Computed values

Q: What does r²SCAN give for a (100)-oriented La₂Au₂Ga surface (space group P4/mbm) (film thickness 3.9 Å)?
A: The density of states within about 0.2 eV of the Fermi level is 0.949 states/eV per atom.

Task: estimate the mBEEF result for a (001)-oriented Sc₄FeBi surface (space group C2/c) (film thickness 7.7 Å).
Answer: density of states within about 0.2 eV of the Fermi level 0.992 states/eV per atom